DFT results

crystal & case & functional & remark & Mo-F bond length in the transition state (breaking bond) [Å] & magnitude of the TS imaginary frequency with the slab atoms held fixed [cm^-1] & net charge on the adsorbate at the saddle point (Bader partitioning) [e] & ZPE correction to E$_a$,fwd [eV] \\
\hline
MoF$_6$* → MoF$_5$* + F* step on Si-terminated Mo$_3$Si(110) at a CH$_3$ precoverage of 5.9 nm⁻² & A = 1.35 nm² & rev-vdW-DF2 & the layer rearranges into a higher form than its reference, and a lower one may exist; DFT didn't follow the whole path & 3.67 & 55 & -1.86 & 0.02 \\
decomposition of surface-bound MoF$_5$ to surface-bound MoF$_4$ and F on Mo(110) with 3.6 coadsorbed C$_2$H$_5$ per nm² & A = 1.12 nm² & rev-vdW-DF2 & - & 2.65 & 85 & -1.98 & -0.02 \\